- triclinic CeHf3O8 (P1): r2SCAN meta-GGA bulk modulus 211 GPa
- hexagonal Hf2GeC (P63/mmc): r2SCAN meta-GGA bulk modulus 166 GPa